Computed values

Calculations on Pd_4 on ML 1T-SnS<sub>2</sub> (best structure from the search, no reaction with the substrate) with r2SCAN+rVV10 (remark: this method missed its lab check; rests on an intact structure that is metastable against reacting with the surface; this method wrongly makes the bulk metal magnetic; the flat form isn't level) yield an E<sub>form</sub> per atom (vs. bulk metal) of 1.12 eV. Calculations on a cluster of 6 nickel atoms on a silanized, (101)-oriented α-cristobalite SiO<sub>2</sub> substrate with 2.4 trimethylsilyloxy and 2.4 OH groups per square nanometre (best structure from the search, no reaction with the substrate) with rev-vdW-DF2 (remark: the same calculation in r2SCAN+rVV10 missed its lab check; may include a change of the surface itself; an atom lies within the surface; rests on an intact structure that is metastable against reacting with the surface) yield an E<sub>form</sub> per atom (vs. bulk metal) of 2.05 eV, an energy cost of dividing into two surface-bound clusters with 4 and 2 atoms of 2.56 eV and an energy cost of dividing into two surface-bound clusters with 3 and 3 atoms of 2.23 eV. Calculations on the m-HfO<sub>2</sub>(-111)-supported Ti_4 cluster (bare support) (best structure from the search, no reaction with the substrate) with DFT-PBEsol (remark: the same calculation in r2SCAN+rVV10 missed its lab check) yield an E<sub>form</sub> per atom (vs. bulk metal) of 1.37 eV and an average energy per atom needed to remove all atoms of the cluster from the surface to vacuum as free atoms of 4.45 eV. Calculations on Co_4 on bare Si(100)-p(2×2) with tilted (buckled) dimers (best structure from the search, no reaction with the substrate) with DFT-PBEsol (remark: the same calculation in r2SCAN+rVV10 missed its lab check; an atom lies within the surface; rests on an intact structure that is metastable against reacting with the surface; its magnetic state differs between methods; the flat form isn't level) yield an E<sub>form</sub> per atom (vs. bulk metal) of 0.12 eV.